First-principles data

formula & case & theory & remark & molecular adsorption energy, E(surface + molecule) − E(surface) − E(molecule) [eV] \\
\hline
clean Cu(111) surface & (1,3-cyclohexadiene)(methylcyclopentadienyl)iridium adsorbed on a full inhibitor layer of aniline (bound by aniline → C6H6N* + ½ H2; 5.4 per nm²), in-plane cell area 1.48 nm² & r2SCAN+rVV10 & not checked against measurements & -0.51 \\
a-HfO$_{2}$ with a surface OH coverage of 6.7 per nm² & HfCl4 adsorbed on a full inhibitor layer of dichlorodimethylsilane (bound by SiMe2Cl2 + H* → SiC2H6Cl* + HCl; 3.3 per nm²), less one molecule per cell,, in-plane cell area 1.19 nm² & HSE06-D3(BJ)//r2SCAN+rVV10 & not checked against measurements; one patch of a glass that a learned potential made & -1.32 \\
clean Ru(0001) surface & triisobutylaluminium adsorbed on a full inhibitor layer of aniline (bound by aniline → C6H6N* + ½ H2; 1.9 per nm²), less one molecule per cell,, in-plane cell area 1.57 nm² & optB88-vdW//r2SCAN+rVV10 & not checked against measurements & -2.07 \\
bare TiN(100) & dimethylbis(methylcyclopentadienyl)hafnium adsorbed, 1.78 nm² cell & r2SCAN+rVV10 & not checked against measurements & -1.22 \\
methylated a-SiO$_{2}$ (SiOCH model) with 2.8 Si-CH$_{3}$ and 1.4 OH per nm² & dicobalt hexacarbonyl tert-butylacetylene adsorbed on a full inhibitor layer of (dimethylamino)trimethylsilane (bound by SiMe3(NMe2) + H* → SiC3H9* + C2H7N; 0.7 per nm²), in-plane cell area 1.45 nm² & rev-vdW-DF2//r2SCAN+rVV10 & not checked against measurements; one patch of a glass that a learned potential made; the slab may have a lower form & -0.64 \\
W(110), with half a layer of O in threefold hollows (2×1) & tricarbonyl(trimethylenemethane)ruthenium adsorbed on a full inhibitor layer of (dimethylamino)trimethylsilane (bound by SiMe3(NMe2) → SiC3H9* + C2H6N*; 1.2 per nm²), 1.70 nm² cell & r2SCAN+rVV10 & not checked against measurements; the inhibitors move aside, over an unknown barrier & -0.89 \\